Simulation summary

When the reaction O-Ni(C5H5)* + H2O → O-Ni(OH)* + CpH (co-reactant's ligand exchange; following O-H* + NiCp2 → O-Ni(C5H5)* + CpH; the grafted Ni is bonded to one O of the surface) on α-cristobalite SiO₂(101) with 4.9 Q3 silanols (single Si-OH) per nm² (lateral cell area of 1.63 nm²) is calculated with r2SCAN+rVV10, the ZPE correction to the activation barrier, relative to the adsorbed state is -0.16 eV, the zero-point energy correction to the transition-state energy relative to the separated reactants is -0.04 eV, the ΔZPE_ads before reaction is 0.12 eV and the zero-point vibrational energy (ZPVE) correction to the reaction energy between separated reactants and separated products is 0.04 eV. When a surface Al atom (bonded to 3 O, and to N of the adsorbate; 2.2 Å below the adsorbate-free surface's top heavy atom) beside the adsorbed product of the step O-H* + Zr(NMe2)4 → O-Zr(NMe2)3* + HNMe2 on chlorinated α-Al2O3(0001), with 5.1 terminal Cl and 5.1 bridging OH per nm² (coverage 0.73 per nm²) is calculated with PBEsol ΔSCF on r2SCAN+rVV10 geometries (remark: its lab check passed, but had no case like this; its calibration, in a metal, may not carry over; the product may have lower forms), the Al 2p3/2 binding energy (referenced to the vacuum level of the adsorbate-free surface, calibrated to one measured line) is 80.73 eV. When Fe(Al) in InAlP₂ (space group No. 115) (each chemical potential set to the energy per atom of the pure element) is calculated with rev-vdW-DF2 with HSE06 band edges (remark: not checked against measurements), the midgap formation energy is 2.17 eV and the defect charge state q (EF at midgap) is -1 e. When N at a vacancy trap on the C sublattice of NbC (niobium carbide) (space group No. 225) (N coordinated by 6 Nb, vacancy formation energy included, N referenced to N₂ gas and removed C to elemental C) is calculated with r2SCAN+rVV10 on rescaled r2SCAN geometries (remark: not checked against measurements; the defect's cell may have distorted, which slightly raises its energy), the energy of solution ΔE_sol (ZPE not included) is -1.13 eV and the solution energy including r2SCAN zero-point energy is -1.13 eV. When one impact of a neutral 50 eV Ar atom on p(2×2)-reconstructed clean Si(100) with buckled dimers (incident at 55° from the normal, on a line that passes 1.52 Å from Si 0.7 Å below the top and 1.34 Å from Si 1.4 Å below the top, slab at 0 K, depths below the host's highest atom, negative above it) is calculated with r2SCAN molecular dynamics (remark: one trajectory, not a mean), the projectile dNN (t = 290.8 fs) is 3.99 angstrom. When a regular As-As bond near the Al₂O₃/As-terminated GaAs(001) interface (1.5 Å into the GaAs from interface 2, the lower As-terminated (001) face of GaAs against Al2O3, total charge 0, reaction: As-As + H2O → As-OH + H-As) is calculated with RPBE (remark: one path at one site in one model; may include a change elsewhere in the stack; not checked against measurements), the energy of the reaction-path starting point relative to the neutral site and H₂O at infinite separation is -0.34 eV and the energy of the reaction-path end point relative to the neutral site and H₂O at infinite separation is 0.79 eV. We ran PBEsol on HSE06 geometries on the (F(O) + Ti(Hf)) complex in monoclinic hafnium oxide (charge -1, spin 1, on the O site with 3 Hf at a mean 2.08 Å, about C1 symmetry, nucleus: O with 3 Hf at 2.10 to 2.19 Å and 1 Ti at 2.23 Å, 2.23 Å from the atom with the most spin) and found that its a_iso(¹⁷O) is 2.46 MHz, its ¹⁷O anisotropic HFCC A_aniso (A∥ = A_iso + 2A_aniso) is -1.32 MHz and its local spin population from Voronoi analysis is 0.046 electrons. We ran PBE0-D3(BJ)/SMD//B3LYP-D4 on the aqueous reaction H2O2 + Ge(OH)(GeH3)2(OGeH3) → Ge(OH)(OOH)(GeH3)2 + GeH3(OH) (undissociated molecules at 1 mol/L in pure water, no explicit solvent) (remark: checked against only a few measurements) and found that its ΔrG(25 °C) is 3.1 kJ/mol.